Calculations on the neutral magnesium vacancy (V$_\text{Mg}$) (site 2 of 2) in Mg$_{2}$Sr$_{2}$Sb$_{3}$ (P$\bar{1}$, #2) (28-atom supercell, referenced to the pure elements) with MS0 (remark: doubtful: it includes the strain energy of another functional's geometry) yield a ΔE$_{f}$ of 2.4 eV. With r2SCAN, we obtain for manganese on the iron site (Mn$_\text{Fe}$) (12-fold site) in Ga$_{2}$Fe$_{6}$N (P4/mmm, #123) (1/24 substitution) an a-axis lattice constant of 3.766 angstrom, a cell parameter along the c axis of 7.448 angstrom, an average distance from the dopant site to its 12 nearest neighbors of 2.623 angstrom and a ΔV/V (per-atom volumes) of 0.528 %. Calculations on PtRu$_{2}$Ti$_{3}$(110) surface (P4/mmm, #123) (8.8 Å thin film) with PBEsol yield a surface energy per unit area of 2.1 J/m^2. Calculations on the neutral bromine vacancy (V$_\text{Br}$) (site 1 of 2) in TlYNa$_{2}$Br$_{6}$ (R3, #146) (40-atom supercell) with MS0 yield a computed maximum gap around the Fermi energy of 2.900 eV and a computed occupied-unoccupied gap of 0.879 eV. With PBEsol, we obtain for ZrY$_{5}$Sb$_{6}$(010) surface (C2/m, #12) (6.4 Å thin film) a work function of 3.6 eV. Calculations on gallium orthoniobate(010) surface (Pnc2, #30) (4.7 Å thin film) with HSE06 yield a computed energy band gap of 5.2 eV. Calculations on Cd$_{4}$Pt$_{4}$La$_{3}$ (Immm, #71) with r2SCAN yield a density of 10.72 g/cc, a mean distance to the closest neighbouring atom of 2.846 angstrom, an a-axis lattice constant of 4.123 angstrom, a cell parameter along the b axis of 8.118 angstrom, a cell parameter along the c axis of 15.24 angstrom and a mean interatomic distance between cadmium and its 10 nearest neighbouring atoms of 3.102 angstrom. Calculations on W substituting for Zr in Zr2NiZn3 (P63/mmc) (1 in 12) with HSE06 yield a N(E) within ~0.4 eV of E$_{F}$ of 0.590 states/eV per atom.